Calculations on orthorhombic InGaAlAs3 in C2221 with DFT-HSE06 yield a formation enthalpy of -0.5 eV per atom.